compound; space group; theory; result
K4Sc3UTe8; R-3m; r2SCAN+rVV10; "mean Bader charge on potassium atoms 0.78 e; mean Bader charge on scandium atoms 1.72 e; mean Bader charge on uranium atoms 1.71 e; mean Bader charge on tellurium atoms -1.25 e"
Sr2FeCrO6; P1; r2SCAN+U; "avg. Bader vol. (Sr) 15.2 Å3; avg. Bader vol. (Fe) 7.2 Å3; avg. Bader vol. (Cr) 6.2 Å3; avg. Bader vol. (O) 11.9 Å3"
Cs3LaP2S8; P21; r2SCAN+rVV10; "5p orbital population per Cs atom (occupied states) 6.0; cesium 5p band centre (filled states only, valence band top at zero) -7.58 eV; 5d orbital population per La atom (occupied states) 1.7; 4f orbital population per La atom (occupied states) 0.2; lanthanum 4f band centre (filled states only, valence band top at zero) -1.40 eV; 3p orbital population per P atom (occupied states) 2.8"
La6BiSb3Te2; C2/m; r2SCAN+rVV10; Fermi-level density of states g(EF) in the presence of SOC 0.38 per eV per atom